compound & symmetry & case & theory & remark & result & experiment \\
\hline
MnFe2Pt3 & P4/mmm & - & PBEsol+SOC & not the ground state & electronic DOS in a window of about ±0.2 eV centered on the Fermi energy 0.956 states/eV per atom; highest spin moment of any atom 3.662 μ_B; largest orbital moment magnitude on any atom 0.093 μ_B & - \\
CrMo$_{4}$ & #87 & - & DFT (PBEsol) & - & electronic DOS in a window of about ±0.2 eV centered on the Fermi energy 0.686 states/eV per atom; isotropic shear modulus μ (Hill approximation) 121.3 GPa; E$_{VRH}$ 317.4 GPa; elastic constant C$_{11}$ 451.1 GPa; elastic constant C$_{12}$ 212.7 GPa; elastic constant C$_{13}$ 167.0 GPa & - \\
InMgPd$_{2}$ & #225 & cell parameters taken from TiPd$_{2}$In & HSE06 hybrid DFT & - & electronic DOS in a window of about ±0.2 eV centered on the Fermi energy 0.307 states/eV per atom; average band velocity magnitude at E$_{F}$ 11.71 10⁵ m/s & - \\
CGeW$_{2}$ & #194 & - & DFT-LDA & - & electronic DOS in a window of about ±0.2 eV centered on the Fermi energy 0.497 states/eV per atom & - \\
Ag$_{2}$InPt & #119 & - & mBEEF & - & electronic DOS in a window of about ±0.2 eV centered on the Fermi energy 0.323 states/eV per atom; average band velocity magnitude at E$_{F}$ 10.90 10⁵ m/s & - \\
moncheite (platinum ditelluride) & - & - & rSCAN & - & electronic DOS in a window of about ±0.2 eV centered on the Fermi energy 0.386 states/eV per atom; average band velocity magnitude at E$_{F}$ 5.153 10⁵ m/s & - \\
ordered Zr$_{2.5}$Ti$_{0.5}$Sn & #139 & applied [001]–[110] shear of +3% & DFT (PBEsol) & - & electronic DOS in a window of about ±0.2 eV centered on the Fermi energy 1.230 states/eV per atom; strain energy 4.391 meV atom⁻¹; shear stress σ$_{s}$ 2.233 GPa & - \\
VPd6In & P4/mmm & - & DFT-LDA & - & electronic DOS in a window of about ±0.2 eV centered on the Fermi energy 0.605 states/eV per atom; spin polarization ratio near the Fermi energy 33.55 %; highest spin moment of any atom 0.309 μ_B & - \\
GeNiPd & #129 & -0.5% [001] uniaxial strain & HSE06 hybrid DFT & - & electronic DOS in a window of about ±0.2 eV centered on the Fermi energy 0.131 states/eV per atom; strain energy 0.225 meV atom⁻¹; longitudinal stress in uniaxial tension (+) or compression (−) -1.125 GPa & - \\
AgAu$_{2}$CuIn$_{2}$ & #115 & - & r2SCAN meta-GGA & - & electronic DOS in a window of about ±0.2 eV centered on the Fermi energy 0.362 states/eV per atom & - \\
Y2HfNbSi2 & P-4m2 & - & r²SCAN+D3(BJ)-ATM & - & electronic DOS in a window of about ±0.2 eV centered on the Fermi energy 0.722 states/eV per atom & - \\
As$_{2}$B$_{4}$InP$_{3}$ & #119 & - & vdW-DF3-opt1 & - & electronic DOS in a window of about ±0.2 eV centered on the Fermi energy 0.261 states/eV per atom & - \\
dimolybdenum trioxide (Mo$_{2}$O$_{3}$) & #167 & +0.5% [11$\bar{2}$0] uniaxial strain & TASK & - & electronic DOS in a window of about ±0.2 eV centered on the Fermi energy 0.132 states/eV per atom & - \\
AgAu$_{2}$Y$_{3}$ & #123 & - & HSE06 hybrid DFT & - & electronic DOS in a window of about ±0.2 eV centered on the Fermi energy 0.502 states/eV per atom & - \\
GaIn$_{3}$N$_{3}$Sb & #160 & - & DFT (PBEsol) & - & electronic DOS in a window of about ±0.2 eV centered on the Fermi energy 0.131 states/eV per atom; isotropic shear modulus μ (Hill approximation) 32.89 GPa; E$_{VRH}$ 88.52 GPa; elastic constant C$_{11}$ 154.4 GPa; elastic constant C$_{12}$ 71.84 GPa; elastic constant C$_{13}$ 62.44 GPa & - \\
L12 MnNi$_{3}$ & #221 & +2% strain along the [110] axis, no transverse cell relaxation & LDA (VWN) & - & electronic DOS in a window of about ±0.2 eV centered on the Fermi energy 1.278 states/eV per atom; average band velocity magnitude at E$_{F}$ 2.183 10⁵ m/s; spin polarization ratio near the Fermi energy 12.72 %; highest spin moment of any atom 3.017 μ_B & unstrained MnNi3 (Pm-3m): ordered moment 3.18 μB (powder, for Mn, ordered, W = 0.905, neutron diffraction) \\